crystal  symmetry  case  functional  remark  E_opt (vertical), electron photoionization to the conduction band from charge -1 [eV]
monoclinic HfO2  P21/c  interstitial Co, net spin 1 μB at charge 0 and 0 μB at charge -1  DD-r2SCAN  such values missed their lab check  1.69